DFT results

crystal; space group; system; method; remark; result
Y6Zn5Al; Cmmm; neutral Zn vacancy (site 3 of 3), 36-atom cell; r²SCAN; -; electronic density of states near the Fermi level (within about 0.4 eV) 0.760 states/eV per atom
Cr3Si-type PtNb3; -; Pb_{Nb} center, 1-in-24 replacement; optB88-vdW; -; electronic density of states near the Fermi level (within about 0.4 eV) 1.002 states/eV per atom
MoTaAs2; No. 164; Nb_{Mo} center, 1-in-9 replacement; r²SCAN; -; electronic density of states near the Fermi level (within about 0.4 eV) 0.413 states/eV per atom
Ir3VY2; No. 166; -; optB86b-vdW; -; electronic density of states near the Fermi level (within about 0.4 eV) 0.603 states/eV per atom
RhLaMgSi2; No. 119; Al_{Si} center, 1-in-10 replacement; r²SCAN+SOC; -; electronic density of states near the Fermi level (within about 0.4 eV) 0.525 states/eV per atom
Cu3AsS4; No. 215; Mo_{Cu} center, 1-in-12 replacement; LDA; -; electronic density of states near the Fermi level (within about 0.4 eV) 0.353 states/eV per atom
EuPdP; P63/mmc; -; SCAN+rVV10; -; "electronic density of states near the Fermi level (within about 0.4 eV) 2.224 states/eV per atom; spin polarization near the Fermi level 88.13 %; max. atomic spin moment m_s 6.486 μB"
SrPuO4; R-3m; niobium atom occupying a plutonium lattice site, 1 in 4; PBEsol; doubtful; "electronic density of states near the Fermi level (within about 0.4 eV) 0.348 states/eV per atom; spin polarization near the Fermi level 96.54 %"